Calculated properties

| Compound | Space group | System | Functional | Remark | Result |
|---|---|---|---|---|---|
| the aqueous cleavage of the Si-N bond of Si(NH2)2(OH)-NHSiH3 (a cluster model of silicon nitride) by OH⁻ | - | 1 further explicit water, etchant at 1 mol/L, associative path | B3LYP-D4/C-PCM | this method missed its lab check; with so few waters the separated reactants lie too high, so the etchant seems too reactive; ωB97M-V's Si-N barriers are far below those from measured etch rates | ΔG(lower → upper point) at T = 25 °C using the barrier-determining pair from ωB97M-V 70.6 kJ/mol |
| isolated slab with 6 metal-atom layers built from bulk P42/nmc Hf0.5Zr0.5O2 in the (101) orientation | - | indexed on a 3.6 × 3.6 × 5.2 Å cell, Hf and Zr in alternate planes, bare, doped with 2 Gd for Hf and 1 O vacancy per 45 Å² cell, dopants in the middle layers | r²SCAN+rVV10 | not checked against measurements; the doped film is only metastable; the k-mesh can miss a band edge; 4f levels left out | E_vac − E_VBM at the surface with the higher E_vac 7.15 eV; ionisation energy on the lower-vacuum-level side 6.66 eV; higher-vacuum-level-side electron affinity 3.07 eV; electron affinity χ at the face with the lower vacuum level 2.57 eV; computed band gap (counting any surface states) 4.08 eV |
| diamond-cubic Ge | Fd-3m | vacancy of Ge next to a vacancy of Ge, at the measured lattice, charge -3, spin 1/2, about C1 symmetry, nucleus: Ge with 4 Ge at 2.46 to 2.52 Å, 5.63 Å from the atom with the most spin | r²SCAN on HSE06 geometries | probably depends on the cell's size; sensitive to the k-mesh | net spin within the atom's Voronoi cell 0.034 electrons |
| Ta(HBr)(NH2)Br2 adsorbed on N-terminated ε-TaN(10-11) | - | - | RPBE//rev-vdW-DF2 | the same calculation in rev-vdW-DF2 missed its lab check; some starts fell apart, so it may be short-lived | formation energy w.r.t. Ta(s) + HBr(g) + NH3(g) + H2(g) -3.80 eV |
| added Rh atom in a-TaN | - | starting positions at the largest voids, after relaxation, mean over sites | DFT (r2SCAN) | a learned potential made the glass | Bader effective charge of Rh at the easiest hop's saddle, positive for electron loss -0.39 e; atoms-in-molecules (AIM) volume of Rh at the saddle of the easiest diffusion jump 17.2 Å^3; atomic magnetic moment of Rh at the saddle of the minimum-barrier hop 0.0 μ_B; NN distance of Rh (saddle point, lowest-barrier hop) 2.08 Å |
| alpha-Al2O3 | R-3c | Cr on Al's site, net spin 2 μB at charge +1 and 3 μB at charge 0 | hybrid DFT (HSE06) | - | mass-weighted lattice relaxation ΔQ between the +1 and 0 charge states 0.94 amu^½ Å; maximum atomic displacement between charge states +1 and 0 0.09 Å |
| ZnInGaO4 | R3m | interstitial Fe, ordered model, charge +3, 5 unpaired electrons, no free-carrier scattering, 1e20 defects/cm³ | HSE06 (partly with r²SCAN force constants) + T-matrix and Boltzmann transport | the same calculation in r2SCAN missed its lab check on dopants that give free carriers; the defect's scattering is probably a little low; leaves out scattering by the defect's spin or reorientation; the real, disordered material conducts heat much less well | defect contribution to the mean phonon scattering rate at 0.5 THz 0.065 ns⁻¹; defect contribution to the mean phonon scattering rate at 1 THz 1.2 ns⁻¹; defect contribution to the mean phonon scattering rate at 1.5 THz 14 ns⁻¹; defect contribution to the mean phonon scattering rate at 2 THz 76 ns⁻¹; defect contribution to the mean phonon scattering rate at 3 THz 130 ns⁻¹; defect contribution to the mean phonon scattering rate at 4 THz 160 ns⁻¹ |
| amorphous Ga-Zn oxide (Ga:Zn = 1:1) | - | Ga atom (bonded to 4 O; 2.85 Å from the defect) at interstitial H (charge -1; as a hydroxyl; nearest metals Ga at 2.4 Å, Ga at 2.5 Å, Zn at 2.5 Å, Ga at 2.7 Å and Ga at 2.9 Å) | LAK on r²SCAN geometries | such values missed their lab check; a learned potential made the glass; metals trap two of the electrons, and in HSE06 such forms are almost never as stable as charge +1; includes a lasting rearrangement of the glass | ⁷¹Ga QCC (C_Q) 15.7 MHz |
| calcium-doped HfO2 in the polar Pca2_1 phase, Ca on 3.12% of cation sites with compensating V_O on 1.56% of O sites | - | (001) film, -1% biaxial strain, one Hf31CaO63 SQS | DFT-LDA | not checked against measurements | ⟨ε^S⟩, static relative permittivity 20.3; clamped out-of-plane dielectric constant of the film (static) 21.1; average high-frequency dielectric constant ε_∞ 5.10; ε_a at fixed strain (static, long axis) 18.2; clamped static relative permittivity along b 21.7; static dielectric constant along the polar c axis at fixed strain 21.1 |
| Hf0.5Zr0.5O2 with the monoclinic P21/c structure and dual cation substitution by In (12.5%) and Nb (12.5%) | - | zero external stress, random alloy modelled by one Hf12Zr12In4Nb4O64 SQS | HSE06 on r²SCAN+rVV10 geometries | not checked against measurements | shift of the highest occupied level from its position in the polar Pca2_1 phase, using anion alignment 0.01 eV; CBM relative to the polar Pca21 phase's CBM, anion-aligned -0.17 eV |
| molybdenum-doped tetragonal HfO2 (P42/nmc), 6.25% of cation sites occupied by Mo, with compensating vacancies on 3.12% of cation sites | - | zero external stress, random alloy modelled by one Hf29Mo2O64 SQS | DFT (PBEsol) | not checked against measurements; the tetragonal cell is distorted, and is tetragonal only on average | computed band gap (counting any defect levels) 2.14 eV |
| amorphous In-Ga-Zn oxide (In:Ga:Zn = 2:2:1) | - | O atom (bonded to 1 Ga and 2 Zn; 3.99 Å from the defect) at interstitial H (charge +1; as a hydroxyl; nearest metals Ga at 2.3 Å, Ga at 2.5 Å, Zn at 2.6 Å, In at 2.7 Å and Zn at 3.2 Å) | DFT (r2SCAN) | such values missed their lab check; a learned potential made the glass | ¹⁷O quadrupolar coupling constant C_Q 5.17 MHz; quadrupole asymmetry parameter η 0.14 |
| Ag (silver) | #225 | Sb_Ag defect | DFT (PBEsol) | this method missed its lab check | one third of the trace of the isotropic elastic dipole tensor, Tr(P)/3 (positive if the defect expands the lattice) 5.8 eV |
| Ni(Me-amd) adsorbed on Al/Ni-terminated NiAl(110) | - | Me-amd: N,N'-dimethylacetamidinate | r²SCAN+rVV10//rev-vdW-DF2 | the same calculation in rev-vdW-DF2 missed its lab check | formation energy w.r.t. Ni(s) + CH4(g) + NH3(g) + H2(g) 4.58 eV |
| gaseous SiCl(NH2) | - | name: amidochlorosilicon | ωB97M-V//ωB97X-D3(BJ) | - | contribution of silicon 3p atomic orbitals to the molecular orbital holding the excess electron in the relaxed anion 90 %; contribution of chlorine 3p atomic orbitals to the molecular orbital holding the excess electron in the relaxed anion 6 %; root-mean-square orbital radius r_rms of the excess electron (relaxed anion) 2.0 Å |
| methylated amorphous SiO2 (a model of SiOCH), with 2.8 Si-CH3 and 1.4 OH per nm² | - | reaction C-H* + RuO4 → C-(RuO4·H)* at a full inhibitor layer of (dimethylamino)trimethylsilane (bound by SiMe3(NMe2) + H* → SiC3H9* + C2H7N; 0.7 per nm²), 1.45 nm² cell | optB88-vdW//r²SCAN+rVV10 | not checked against measurements; one patch of a glass that a learned potential made; the slab may have a lower form | apparent barrier (transition state vs. separated reactants) 0.70 eV; barrier height measured from the adsorbed state 1.40 eV; inhibitor-induced shift in transition-state energy (inhibited minus uninhibited surface, each at its best site) 0.02 eV; energy of the adsorbed products relative to the separated reactants -0.75 eV |
| Hf(NMe2)4 adsorbed on bare Si0.5Ge0.5(100), with buckled dimers (p(2×2)) | - | not dissociated, surface concentration 0.82E14 cm-2 | r²SCAN+rVV10 | one random arrangement of the alloy; a bond of the surface opens; some Bader basins are ill defined | Bader net charge on the adsorbed molecule or its fragments -0.35 e |
| Si | Fd-3m | cleavage on the (100) plane, cut between atomic planes 1.36 Å apart | DFT (r2SCAN) | - | broken-bond density 13.5 per nm²; P-wave modulus perpendicular to the plane 169 GPa |
| interstitial O2 molecule in a-InGaO with In:Ga = 1:2 | - | site: beside a void, form at q = 0: triplet O2, metal bonds: none on either O | hybrid DFT (HSE06) | a learned potential made the glass; not checked against measurements, and a related check on crystals missed; one site in one model | (−1/0) CTL below the CBM 0.51 eV |
| C15 TaCr2 | - | geometry optimized at the r²SCAN level | PBEsol + Boltzmann transport with a constant mean free path | the same calculation in r2SCAN missed its lab check | normal Hall coefficient at 295 K (low field, negative for n-type conduction) 0.905 ×10⁻¹⁰ m³/C |
| dissociation step Zn(C5H7O2)* → Zn* + C5H7O2* (C5H7O2 = acetylacetonate) on Rh(111) | - | acac: acetylacetonate | harmonic transition-state theory on rev-vdW-DF2 | this method missed its lab check on barriers | 200 °C forward rate constant, log10(k/s⁻¹) 8.9; 300 °C forward rate constant, log10(k/s⁻¹) 9.5; 400 °C forward rate constant, log10(k/s⁻¹) 9.9; common logarithm of the rate constant of the back reaction in s⁻¹ per site, at 300 °C and unit coverages 10.0 |
| the reactant complex of the gas-phase protolysis RhCl(CO)2 + HN(CH3)2 → Rh(N(CH3)2)(CO)2 + HCl | - | singlet | PW6B95-D3(BJ)//ωB97X-D3(BJ) | not checked against measurements | enthalpy relative to the separated reactants at 298 K -162.0 kJ/mol |
| InAl7N8 | #8 | Cr_i defect, ordered phase of the alloy | hybrid DFT (HSE06) | a lower state may be missing; less sure for a partly filled d or f shell; the host's gap may be too narrow; this method missed its lab check | (+2/+3) CTL above the VBM 1.85 eV; (+2/+3) CTL below the CBM 2.70 eV; (+1/+2) CTL above the VBM 2.80 eV; (+1/+2) CTL below the CBM 1.75 eV |
| gas-phase reaction GaMe2(OiPr) + NH3 → GaMe(NH2)(OiPr) + CH4 | - | - | CCSD(T)//PBE0-D3(BJ) | not checked against measurements; the barrier from the reactants' complex may be much higher | one-step enthalpic barrier at 298 K, measured from the isolated reactants 91.0 kJ/mol |
| AsH2I⁺ → H⁺ + AsHI in the gas phase | - | - | ωB97M-V//ωB97X-D3(BJ) | not checked against measurements; the ion may have a lower form | dissociation energy at 0 K 7.04 eV |
| a-Si3N4 with an areal density of 4.3 per nm² for NH2 and 4.3 per nm² for NH | - | reaction N-H* + MoCp2H2 → N-MoH2(C5H5)* + CpH (MoCp2H2 = bis(cyclopentadienyl)dihydridomolybdenum) at a full inhibitor layer of acetylacetone (enol) (bound by Hacac + NH2* → C5H7O2* + NH3; 3.4 per nm²), 1.16 nm² surface unit cell, gas-phase pressure of 10 Pa | transition-state theory on rev-vdW-DF2//r²SCAN+rVV10 | not checked against measurements; a structure isn't fully relaxed; from a constrained structure, not a true saddle; its edge-sharing tetrahedra may be unusually reactive; one patch of a glass that a learned potential made; the slab has a lower form; with estimated vibrations | log10 of the rate constant from the adsorbed state in s⁻¹ at 250 °C -62.6 |
| gaseous MoO2Cl | - | name: chlorodioxomolybdenum | CCSD(T)//ωB97X-D3(BJ) | not checked against measurements; a ground state's spin is unsure | electron affinity E(optimized neutral) − E(optimized anion) 2.40 eV; VDE of the anion 2.67 eV |
| a free-standing (100) film of 6 cation layers cut from brookite (Pbca) TiO2 | - | indexed on a 9.2 × 5.4 × 5.1 Å cell, with 1 HCl taken up on each face per 28 Å² cell | r²SCAN+rVV10 | the same calculation in HSE06 missed its lab check; sensitive to the arrangement of H; the k-mesh can miss a band edge | E_vac − E_VBM(bulk) averaged over both surfaces 8.48 eV |
| gas-phase dissociation SnMeF2 → SnF2 + CH3 | - | - | r²SCAN-D4//ωB97X-D3(BJ) | not checked against measurements | bond dissociation energy at 0 K 0.75 eV |
| reaction Ru(tmm)* → Ru(CH2C(CH)CH2)* + H* on Al-terminated RuAl(100) precovered with 1.9 tmm per nm² | - | 1.07 nm² cell, tmm: trimethylenemethane | rev-vdW-DF2 | this method missed its lab check on clean surfaces' barriers; the barrier may be too low, as DFT didn't follow the whole path | barrier height from the adsorbed reactant to the transition state 1.73 eV; ΔΔE_TS (covered − clean, each vs. gas phase) -0.04 eV |
| *SiCl3F → *SiCl3 + *F on NiSi2(111) (Si-terminated) | - | - | r²SCAN+rVV10//rev-vdW-DF2 | the same calculation in rev-vdW-DF2 missed its lab check; only an estimate, as no saddle converged | barrier height from the adsorbed reactant to the transition state 0.89 eV; TS energy vs. gas-phase reactant 0.48 eV |
| 4H-silicon carbide | #186 | Ga_Si–C_i complex, 4H polytype, charge +1, Cs symmetry, atom: the defect's C, with 1 C, 1 Si and 1 Ga as neighbours | DFT (r2SCAN) | - | Einstein wavenumber ν̃_E in the stiffest direction with the remaining atoms held fixed 1365 1/cm; Einstein wavenumber along the intermediate principal axis (all other atoms fixed) 573 1/cm; lowest vibrational wavenumber from the single-atom partial Hessian (all other atoms frozen) 396 1/cm |